Simulation summary

K₃BiBr₆ in P2₁/c | r2SCAN+rVV10 | electron band mass 2.10 m0
Sc₆SnP₂S₃ in C2/m | DFT (r2SCAN) | density of states at the Fermi level with spin-orbit coupling 0.34 per eV per atom
LaMgCuGa₂ in I-4m2 | DFT (r2SCAN) | volume-normalized absorption cross section of a small nanosphere in water (400–700 nm) 18 μm²/μm³ | volume-normalized absorption cross section of a small nanosphere in water (700–1350 nm) 6.7 μm²/μm³
LaTa₆Sn₆ in P6/mmm | DFT (r2SCAN) | shear modulus G 89.9 GPa | Young's modulus of elasticity 222 GPa | Poisson's ratio ν 0.23 | density 11.5 g cm⁻³ | bulk modulus −V(∂P/∂V) 138 GPa | universal elastic anisotropy index 0.04
LaMg₂VN₄ in Pmn2₁ | DFT (r2SCAN) | VB1–VB2 splitting 0.00 eV
Sc₄Mo₂Si₃C₃ in C2/c | DFT (r2SCAN) | heat of formation -0.7 eV/atom
Li₂CaGeO₄ in I-42m | r2SCAN shifted to the HSE06 gap | index of refraction at 589 nm for light polarized perpendicular to the c-axis 1.75 | refractive index n_c at 589 nm 1.77
Sb₂(HPO₃)₃ in P-1, Sb-121 Moessbauer spectrometry | DFT (r2SCAN) | mean IS (vs. InSb) -6.00 mm/s